DFT (r2SCAN) predicts that tetragonal SrRhPdAs2 (space group I-4m2) has a formation energy of -0.80 eV per atom.
r²SCAN+rVV10 gives monoclinic Rb3PaNp2Se6 (space group C2/m) a formation energy of -1.71 eV per atom.